Computed values

r2SCAN+rVV10 with HSE06 band edges gives cubic RuSi(110) on top of cubic ZnS(110) a valence offset (film less substrate) of 1.57 eV and a conduction offset (film less substrate) of -1.14 eV.
DFT-r2SCAN predicts that Ni3B/β-Ga2O3(100) has an interface energy of 2.42 J/m².
r2SCAN+rVV10 with HSE06 band edges predicts that NiAl(110) on YF3(010) (β-YF3 structure) has an electron barrier of 3.37 eV.
r2SCAN+rVV10 predicts that InSe/MoSeTe bilayer has a binding energy of 14.09 meV/Å², a spacing of 3.747 Å and an interface dipole of 0.079 eV.
HSE06 + spin-orbit coupling predicts that the InxGa1−xAs (x = 0.6875)–InxAl1−xP (x = 0.6875) heterointerface, strained to InP (001) has an electron barrier from the first layer into the second of 0.825 eV, a hole barrier from the first layer into the second of 0.532 eV, a calculated first layer's gap of 0.477 eV and a calculated second layer's gap of 1.835 eV.
DFT-r2SCAN predicts that boron impurity replacing silicon at the interface between type-B CoSi2(111) and Si(111) (0.65×10¹⁴ per cm²) (remark: another sort of site lies lower; the contact is strongly strained; an idealized interface; this method failed its lab check) has a segregation energy (from the interior of Si) of -0.18 eV and a segregation energy (from the interior of CoSi2) of -0.81 eV.
a dielectric-dependent hybrid + spin-orbit coupling gives β-Al0.5Ga1.5O3/β-Al0.75In0.25GaO3 on β-Al0.75Ga1.25O3(010) (remark: this method failed a lab check: barrier for holes) a hole barrier from the first layer into the second of 0.004 eV.
r2SCAN+rVV10 gives Fm-3m Au(111) on P63/mmc K3Bi(0001) a shortest distance across of 2.83 Å and an interface dipole of 3.57 eV.